Calculated properties

Task: estimate the HSE result for an O vacancy near the interface of orthorhombic Hf0.5Zr0.5O2(100) on amorphous Al2O3 (2.8 Å into the orthorhombic Hf0.5Zr0.5O2 from interface 2, at a site bonded to 2 Hf + 2 Zr) (remark: one site in one model; this method missed its lab check).
Answer: Franck–Condon level for the 0 → -1 charge change, measured up from the VBM of orthorhombic Hf$_{0.5}$Zr$_{0.5}$O$_{2}$ 5.68 eV, reorganization energy in the final charge state, q = 0 → -1 0.51 eV, Franck–Condon level for the -1 → 0 charge change, measured up from the VBM of orthorhombic Hf$_{0.5}$Zr$_{0.5}$O$_{2}$ 4.35 eV, reorganization energy in the final charge state, q = -1 → 0 0.82 eV and mass-weighted displacement ΔQ between charge states 0 and -1 2.4 amu^½ Å